DFT results

[HSE06@PBE] alpha-LiAlO2 (space group R-3m), (11-20) surface, 5.6 Å film: electron affinity χ = 2.09 eV
[DFT-r2SCAN] Ta2O5 (space group Cmmm), (010) surface, 19.5 Å film: electron affinity χ = 4.49 eV; vs expt.: Ta2O5 (phase not stated): electron affinity = 3.3 eV
[MS2] LiF (space group Fm-3m), (001) surface, 17.6 Å film: electron affinity χ = 0.58 eV; vs expt.: LiF (Fm-3m): electron affinity = 1 eV (nanostructure, 15 nm nanocrystalline film on Si(001), not epitaxial, (e)
[DFT-r2SCAN] GaIn4P2As3(100) surface (space group Imm2, no. 44), 8.5 Å thick layer: electron affinity χ = 4.04 eV
[DFT (LDA)] 1T-PtSe2 (space group P-3m1, no. 164), 2D sheet, layer count 2: electron affinity χ = 4.88 eV
[vdW-DF-cx] Sc2Se2Te, sheet: electron affinity χ = 4.61 eV
[DFT-r2SCAN] zinc-blende BiGa(110) surface (space group F-43m, no. 216), 11.2 Å thick layer: electron affinity χ = 4.05 eV
[DFT-r2SCAN] alpha-GaAgO2(11-20) surface, 9.0 Å thick layer: electron affinity χ = 4.30 eV